| compound | system | functional | remark | result |
|---|---|---|---|---|
| Co(CH3NC(CH3)NCH2) adsorbed on Co/Si-terminated CoSi(100) precovered with 6.8 SiCl per nm² | 1.17 nm² cell | rev-vdW-DF2 | the layer has a lower arrangement that the search missed | shortest Co-Si distance (adsorbate Co, surface Si) 2.23 Å; d_min(Co_ads-Co_surf) 2.60 Å; shortest C-Si distance (adsorbate C, surface Si) 1.95 Å; shortest N-Co distance (adsorbate N, surface Co) 1.89 Å; maximum C–N bond distance in the adsorbate 1.46 Å; intramolecular C–C bond length of the adsorbed species 1.50 Å |
| CoCp(CO)2 adsorbed on bare CoSi2(111), ending in a Si-Co-Si trilayer | coverage 0.91 per nm², intact | r²SCAN+rVV10 | partly dissociated, with a bond stretched by over 18% | shortest adsorbate–surface Co–Si distance 2.33 Å; shortest adsorbate–surface C–Co distance 1.80 Å; maximum change in Co–C bond length upon adsorption 0.358 Å; maximum change in C–O bond length upon adsorption 0.028 Å; maximum adsorption-induced C–C bond length change -0.012 Å |